With GAM, we obtain for neutral Co on the Ti site in TiCrCo₂ (space group P4/mmm, No. 123) (32 atoms per supercell) (remark: doubtful) an average DOS within approximately ±0.4 eV of the Fermi level of 0.753 states/eV per atom, a DOS spin polarization near EF of 25.53 %, a net spin magnetic moment per cell of 37.49 Bohr magnetons and a maximum spin magnetic moment on a single atom of 2.466 Bohr magnetons.
With PBEsol, we obtain for a W-on-vanadium substitution (14-fold site) in V₂Ru₃Fe₃ (space group R3m, No. 160) (1 out of 8) an average DOS within approximately ±0.4 eV of the Fermi level of 0.837 states/eV per atom, a DOS spin polarization near EF of -13.13 %, a net spin magnetic moment per cell of 35.59 Bohr magnetons and a maximum spin magnetic moment on a single atom of 2.919 Bohr magnetons.
Calculations on Ge3Si3C2 (space group Pmm2) with PBEsol yield an average DOS within approximately ±0.4 eV of the Fermi level of 0.096 states/eV per atom.
With HSE12s, we obtain for a neutral vacant Ni site (next to 11 Al and 1 Ni) in Ni₃Al₈ (space group C2/m, No. 12) (33 atoms per supercell) an average DOS within approximately ±0.4 eV of the Fermi level of 0.372 states/eV per atom.
With r2SCAN, we obtain for a Sn-on-Nb substitution (site 1 of 3) in Nb₆CN₅ (space group P6̄m2, No. 187) (1 out of 24) an average DOS within approximately ±0.4 eV of the Fermi level of 0.308 states/eV per atom.
With vdW-DF-C09, we obtain for a neutral vacant Zr site in Sc₃ZrSn₂ (space group P4̄m2, No. 115) (24 atoms per supercell) an average DOS within approximately ±0.4 eV of the Fermi level of 1.032 states/eV per atom.
Calculations on neutral Ta on the Nb site (6-fold site) in ordered Ta₀.₅Nb₀.₅N (space group P321, No. 150) (36 atoms per supercell) with r²SCAN-L yield an average DOS within approximately ±0.4 eV of the Fermi level of 0.122 states/eV per atom.
Calculations on Te substituting for Sb in SrCu2SnSb2 (space group P-3m1) (1 in 8) with r2SCAN yield an average DOS within approximately ±0.4 eV of the Fermi level of 0.207 states/eV per atom.
Calculations on Mo₃P (space group I4̄2m, No. 121) with optB86b-vdW yield an average DOS within approximately ±0.4 eV of the Fermi level of 0.713 states/eV per atom.
With rev-vdW-DF2, we obtain for WTiMo₂Te₈ (space group P6̄m2, No. 187) an average DOS within approximately ±0.4 eV of the Fermi level of 0.276 states/eV per atom.
Calculations on a neutral vacant Ta site (site 1 of 2) in TaWMoP₃ (space group Pmm2, No. 25) (48 atoms per supercell) with r2SCAN yield an average DOS within approximately ±0.4 eV of the Fermi level of 0.350 states/eV per atom.
With AM05, we obtain for Pd₉Sn₂Pb (space group P3̄m1, No. 164) an average DOS within approximately ±0.4 eV of the Fermi level of 0.470 states/eV per atom and an energy of mixing ΔE_mix (reference states: Pd₃Sn and Pd₃Pb, both in space group Pm3̄m) of 2.391 meV/atom.
Calculations on Mn₂Zn₅Ga (space group Pbam, No. 55) with r2SCAN yield an average DOS within approximately ±0.4 eV of the Fermi level of 0.383 states/eV per atom, a DOS spin polarization near EF of -34.09 % and a maximum spin magnetic moment on a single atom of 3.527 Bohr magnetons.
Calculations on Hf substituting for Sc (next to 6 Cl) in Sc7BCl12 (space group R-3) (1 in 14) with r²SCAN+D3(BJ)-ATM yield an average DOS within approximately ±0.4 eV of the Fermi level of 0.352 states/eV per atom.
Calculations on a Ta-on-Mg substitution in MgV₂O₄ (space group I4₁/amd, No. 141) (1 out of 4) with r2SCAN (remark: not the ground state; doubtful: the cell's symmetry or starting geometry may have kept it from a lower structure) yield an average DOS within approximately ±0.4 eV of the Fermi level of 0.337 states/eV per atom.
Calculations on Be substituting for Pt in PtCoO2 (space group R-3m) (1 in 7) with PBEsol yield an average DOS within approximately ±0.4 eV of the Fermi level of 0.194 states/eV per atom.
Calculations on TaNi (space group P4/nmm, No. 129) with optB88-vdW yield an average DOS within approximately ±0.4 eV of the Fermi level of 0.564 states/eV per atom.
With AM05, we obtain for Nb₄AlC₃ (space group P6₃/mmc, No. 194) an average DOS within approximately ±0.4 eV of the Fermi level of 0.313 states/eV per atom.
With PBEsol, we obtain for a S-on-P substitution in BaPt₂P (space group I4₁/amd, No. 141) (1 out of 8) an average DOS within approximately ±0.4 eV of the Fermi level of 0.327 states/eV per atom.
With HSE06, we obtain for L12 Pt₃Ag an average DOS within approximately ±0.4 eV of the Fermi level of 0.578 states/eV per atom.
Calculations on a neutral H interstitial defect in PdZn₈ (space group I4/mmm, No. 139) (27 atoms per supercell) with HSE06 yield an average DOS within approximately ±0.4 eV of the Fermi level of 0.208 states/eV per atom.
Calculations on the (100) surface plane of TiCu₂ (space group Cmcm, No. 63) (film thickness 3.9 Å) with HSE06 yield an average DOS within approximately ±0.4 eV of the Fermi level of 0.760 states/eV per atom.
With HSE06, we obtain for a Mg-on-Al substitution in B20 PtAl (x_Mg = 6.25%) an average DOS within approximately ±0.4 eV of the Fermi level of 0.239 states/eV per atom.
With r²SCAN+rVV10, we obtain for RhPt₂Cu₂Ni₃ (space group C2/m, No. 12) an average DOS within approximately ±0.4 eV of the Fermi level of 1.237 states/eV per atom and an energy of mixing ΔE_mix (reference states: RhPt₂Cu₅ and RhPt₂Ni₅, both in space group I4/mmm) of 27.72 meV/atom.